First-principles data

crystal & space group & system & theory & volume [Å³/atom] \\
\hline
TaNbN & P4/nmm & -0.8% uniaxial strain along [110] & SevenNet-0 (machine-learned potential) & 13.4 \\
ordered InP$_{0.25}$Sb$_{0.75}$ & No. 38 & - & DFT (PBE) & 33.8 \\
ordered Sn$_{0.5}$Ge$_{0.5}$O$_{2}$ & No. 65 & - & DFT (PBEsol) & 11.0 \\
ZrTi$_{3}$Ge$_{4}$Si$_{4}$ & No. 5 & -0.5% axial strain in the [001] direction & r2SCAN meta-GGA & 15.5 \\